Q: What does TM give for a neutral sulfur-on-tellurium antisite in In3GaTeS3 (Pm) (32-atom cell, μi = μi(pure element)) (remark: doubtful: it includes the strain energy of another functional's geometry)?
A: The defect formation energy is -0.67 eV.

Q: What does r²SCAN+SOC give for mercury on the zinc site in Cu6Zn (R-3) (sublattice concentration 1/4)?
A: The density of states within about 0.4 eV of the Fermi level is 0.290 states/eV per atom.

Q: What does r²SCAN give for W substituting for Nb in NbO (Pm-3m) (4.17% W)?
A: The density of states within about 0.4 eV of the Fermi level is 0.407 states/eV per atom.

Task: estimate the r²SCAN+SOC result for the (11-20) face of AuGa (P63/mmc) (t_film = 9.6 Å).
Answer: density of states within about 0.2 eV of the Fermi level 0.397 states/eV per atom

Q: What does HSE12s give for Zr4Ni7PdSb4 (Cmc21) (dopants far apart)?
A: The density of states within about 0.4 eV of the Fermi level is 0.437 states/eV per atom.

Q: What does LDA give for iron on the vanadium site in zircon scandium vanadate (12.5% Fe doping)?
A: The net spin moment of the cell is 3 μB and the largest spin moment on one atom is 2.066 μB.

Task: estimate the HSE06 result for the (010) face of Na2CrF4 (P21/c) (t_film = 18.7 Å).
Answer: mean distance to the nearest neighbour 2.059 Å, distance between the film's outermost nuclei 17.72 Å and shortest distance between two atoms 1.974 Å

Task: estimate the PBEsol result for La2YIrO7 (Ama2).
Answer: theoretical band gap 0.00 eV

Task: estimate the PBEsol result for La2CoIr5Rh4 (Immm).
Answer: volume 16.8 Å³ per atom

Q: What does AM05 give for the (010) face of HfTiGe4 (Amm2) (t_film = 3.7 Å)?
A: The density of states within about 0.2 eV of the Fermi level is 0.889 states/eV per atom.

Q: What does r²SCAN+rVV10 give for indium on the lead site in MgPbF6 (R-3) (sublattice concentration 1/4)?
A: The theoretical widest gap near the Fermi level is 3.900 eV and the theoretical gap between filled and empty levels is 0.000 eV.

Q: What does r²SCAN give for a film, in (100) orientation, of La2Pd2Sn (thickness ≈ 12 Å, indices referred to the ordered cell)?
A: The work function is 2.49 eV.

Q: What does vdW-DF give for the (001) face of Sc5TiIn6 (Immm) (t_film = 13.3 Å)?
A: The net moment is 0.14 μB per atom.

Q: What does PBEsol give for Pd2Ni (C2/m)?
A: The density of states within about 0.4 eV of the Fermi level is 1.549 states/eV per atom, the spin polarisation near the Fermi level is -46.17 % and the largest spin moment on one atom is 0.881 μB.

Q: What does r²SCAN+rVV10+SOC give for a sheet of TaMoSe4 (Pmma) (3 layers)?
A: The density of states within about 0.2 eV of the Fermi level is 0.513 states/eV per atom.

Q: What does PBEsol give for germanium on the indium site (site 2 of 2) in BaIrIn2 (R3m) (sublattice concentration 1/16)?
A: The density of states within about 0.4 eV of the Fermi level is 0.545 states/eV per atom.

Q: What does r²SCAN give for a neutral Sc vacancy (site 2 of 2) in Mg3Sc6O (R-3m) (40-atom cell)?
A: The density of states within about 0.4 eV of the Fermi level is 1.157 states/eV per atom.

Q: What does HISS give for ZrTiMo2C4 (C2/m)?
A: The theoretical band gap is 0.00 eV.

Q: What does r²SCAN give for dysprosium on the yttrium site in wakefieldite (yttrium orthovanadate) (sublattice concentration 1/6)?
A: The net spin moment of the cell is 5 μB and the largest spin moment on one atom is 4.849 μB.

Q: What does HSE06 give for Zn3STe2 (P63mc)?
A: The lattice constant a is 4.178 Å and the lattice constant c is 20.57 Å.

Task: estimate the rMS-RPBEl result for Ta3Si5C8 (P3m1).
Answer: density of states within about 0.4 eV of the Fermi level 0.295 states/eV per atom

Q: What does PBEsol give for the (110) surface of Zr2Pt3Si4 (Cmce) (7.6 Å film)?
A: The density of states within about 0.2 eV of the Fermi level is 0.399 states/eV per atom.

Q: What does HSE06 give for CaCoPdGe2 (I-4m2)?
A: The net moment is 0.32 μB per atom.

Task: estimate the r²SCAN result for In4PAs3 (Cm).
Answer: volume 27.8 Å³ per atom